[r2SCAN+U] Ir1 K1 O6 Sr1 W1 (space group F-43m): electronic dielectric constant = 7.30, lowest optical phonon frequency = 48 cm^-1, highest Γ-point phonon frequency including LO–TO splitting = 870 cm^-1, largest principal refractive index = 2.70, maximum principal value of the tungsten Born effective charge tensor = 10.47 e
[r2SCAN] B1 Cu1 S1 Se1 (space group Cc): shear modulus μ = 61 GPa, E-modulus = 154 GPa
[linear response in r2SCAN] Hf1 N4 Ta1 Ti2 (space group I4/mmm): electron-phonon mass enhancement parameter λ = 1.69
[r2SCAN+rVV10] RbTlGa2Te3 (space group C2/m), temperature: 300: lattice thermal conductivity along the most conductive direction at 300 K (BTE, r2SCAN) = 0.91 W m-1 K-1, Tr(κL)/3 of the isotopically pure material at 300 K (BTE, r2SCAN functional) = 0.63 W m-1 K-1, 4-phonon to total scattering rate ratio for heat-carrying modes (phonon BTE, r2SCAN, 300 K) = 22.1 %, phonon MFP at 50% of cumulative κL at 300 K from the Boltzmann transport equation with r2SCAN = 6.1 nm, a-axis lattice thermal conductivity at 300 K (r2SCAN, phonon BTE) = 0.73 W m-1 K-1, lattice thermal cond. κ_latt ∥ b (T = 300 K, r2SCAN, Boltzmann eq.) = 0.44 W m-1 K-1
[Boltzmann equation in r2SCAN+U] Mg3NiO4 (space group Pm-3m), temperature: 300: mean phonon Γ/ω at 300 K (r2SCAN+U BTE) = 0.85 %, wave-like tunneling fraction of the lattice thermal conductivity at 300 K from the Boltzmann transport equation with r2SCAN+U = 1.60 %
[r2SCAN] N3 Nb1 Ta2 (space group P-62m): net magnetization = 0.00 Bohr magnetons per atom
[r2SCAN] Cd11 In2 Na1 (space group Ibam): mean atomic volume = 24.3 Å^3/atom
[Boltzmann equation in r2SCAN+rVV10, with Li's mass set to 2] B1 Li1 Se2 (space group I-42d), temperature: 300, grain: 20, mass of: Li, mass: 2.0: average lattice thermal conductivity at 300 K (BTE, r2SCAN) with the atomic mass of one element changed = 11.72 W m-1 K-1, largest eigenvalue of κ_lat (r2SCAN, phonon BTE, T = 300 K, one element's mass altered) = 12.84 W m-1 K-1, κ_lat along the lowest-conductivity axis (T = 300 K, BTE, r²SCAN, mass of one atomic species changed) = 11.15 W m-1 K-1, lattice thermal conductivity anisotropy κ_max/κ_min at 300 K with one element's mass changed (BTE, r2SCAN) = 1.15, mean phonon thermal conductivity of the isotopically pure crystal at 300 K from the Boltzmann transport equation in r2SCAN, with the mass of one element altered = 12.41 W m-1 K-1, average frequency-normalised phonon broadening at 300 K from Boltzmann transport in r2SCAN with a modified mass for one element = 1.10 %
[HSE06] As37 B39 Ge1 Te1 (space group P3): formation energy per atom = -0.07 eV atom⁻¹
[isotropic Eliashberg theory in PBEsol] V6CoGa (space group Pm-3): superconducting critical temperature Tc from the isotropic Eliashberg equations = 16.6 K
[r2SCAN] tungsten diboride (WB2) (space group Pmmn), (010) face: work function φ = 4.64 eV
[r2SCAN] Hf2Rh5PtB (space group I4mm): net magnetization = 0.00 Bohr magnetons per atom
[r2SCAN] B5 Cr2 (space group P-3m1): formation energy per atom = -0.28 eV atom⁻¹
[Boltzmann transport at a constant relaxation time (r2SCAN's bands fitted to HSE06's, with spin-orbit coupling)] Hf2 S1 Se2 Te1 (space group P2/m), temperature: 300, bands: hse06, doping: 20: thermopower at 300 K for hole doping of 10²⁰ cm⁻³ within the constant scattering time approximation = 81 μV/K, conductivity effective mass at a hole concentration of 10²⁰ cm⁻³ and 300 K = 0.23 mₑ, complexity factor Nv*K* at a hole doping level of 10²⁰ cm⁻³ and T = 300 K = 4.4, peak thermoelectric power factor (PF) for holes at 300 K with a constant relaxation time of 10 fs = 10.7 μW/(cm K²), p-type PF_max (best axis, 300 K, τ = 10 fs) = 29.0 μW/(cm K²), thermoelectric power factor (PF) anisotropy ratio, best/worst axis, with hole doping optimised for the best axis (T = 300 K) = 549.8
[r2SCAN] N1 Sr3 (space group R-3c): density ρ = 3.05 g/cc, signed distance to the hull of all other phases (positive above) = 19 meV atom⁻¹, cohesive energy Ec = 3.04 eV atom⁻¹, density of states at the Fermi level = 0.64 per eV per atom
[r2SCAN+rVV10] Ba2ThTe4 (space group Pbam), temperature: 300: lattice thermal conductivity along the most conductive direction at 300 K (BTE, r2SCAN) = 2.41 W m-1 K-1, Tr(κL)/3 of the isotopically pure material at 300 K (BTE, r2SCAN functional) = 1.74 W m-1 K-1, 4-phonon to total scattering rate ratio for heat-carrying modes (phonon BTE, r2SCAN, 300 K) = 10.1 %, phonon MFP at 50% of cumulative κL at 300 K from the Boltzmann transport equation with r2SCAN = 16.5 nm, a-axis lattice thermal conductivity at 300 K (r2SCAN, phonon BTE) = 1.73 W m-1 K-1, lattice thermal cond. κ_latt ∥ b (T = 300 K, r2SCAN, Boltzmann eq.) = 1.04 W m-1 K-1